We ran r2SCAN on Ge3La (R-3m, No. 166) (remark: metallic, and in good metals electrons carry most of the heat) and found that its ratio of bulk to shear moduli (K/G) is 2.08, its speed of sound (longitudinal) is 4.14 km/s, its shear wave velocity is 2.24 km/s, its Debye-averaged speed of sound is 2.50 km/s, its ΘD is 266 K and its minimum lattice thermal conductivity κ_min is 0.61 W/m-K. When F6MoY (R-3, No. 148) is calculated with r2SCAN+U, the ratio of bulk to shear moduli (K/G) is 0.43, the speed of sound (longitudinal) is 2.63 km/s, the shear wave velocity is 1.98 km/s, the Debye-averaged speed of sound is 2.12 km/s, the ΘD is 242 K and the minimum lattice thermal conductivity κ_min is 0.54 W/m-K. We ran r2SCAN on Ba3O12Sb2SrY2 (R3, No. 146) and found that its ratio of bulk to shear moduli (K/G) is 2.13, its speed of sound (longitudinal) is 6.07 km/s, its shear wave velocity is 3.26 km/s, its Debye-averaged speed of sound is 3.64 km/s, its ΘD is 441 K and its minimum lattice thermal conductivity κ_min is 1.2 W/m-K. We ran r2SCAN on CaNi4Ir (Cmmm) (remark: metallic, and in good metals electrons carry most of the heat) and found that its ratio of bulk to shear moduli (K/G) is 1.95, its speed of sound (longitudinal) is 5.16 km/s, its shear wave velocity is 2.85 km/s, its Debye-averaged speed of sound is 3.17 km/s, its ΘD is 391 K and its minimum lattice thermal conductivity κ_min is 1.0 W/m-K. We ran r2SCAN on Hf2TaC3 (Pnma) (remark: metallic, and in good metals electrons carry most of the heat) and found that its ratio of bulk to shear moduli (K/G) is 1.27, its speed of sound (longitudinal) is 6.54 km/s, its shear wave velocity is 4.05 km/s, its Debye-averaged speed of sound is 4.47 km/s, its ΘD is 582 K and its minimum lattice thermal conductivity κ_min is 1.6 W/m-K. We ran r2SCAN on half-Heusler GdPtSb and found that its ratio of bulk to shear moduli (K/G) is 2.15, its speed of sound (longitudinal) is 3.96 km/s, its shear wave velocity is 2.12 km/s, its Debye-averaged speed of sound is 2.37 km/s, its ΘD is 243 K and its minimum lattice thermal conductivity κ_min is 0.54 W/m-K. We ran r2SCAN+rVV10 on BiTe2Br4 (P-1) and found that its ratio of bulk to shear moduli (K/G) is 3.32, its speed of sound (longitudinal) is 2.13 km/s, its shear wave velocity is 0.99 km/s, its Debye-averaged speed of sound is 1.11 km/s, its ΘD is 101 K and its minimum lattice thermal conductivity κ_min is 0.21 W/m-K. When BaNi3Si2 (P63/mmc) is calculated with r2SCAN (remark: metallic, and in good metals electrons carry most of the heat), the ratio of bulk to shear moduli (K/G) is 2.54, the speed of sound (longitudinal) is 4.97 km/s, the shear wave velocity is 2.52 km/s, the Debye-averaged speed of sound is 2.83 km/s, the ΘD is 329 K and the minimum lattice thermal conductivity κ_min is 0.85 W/m-K.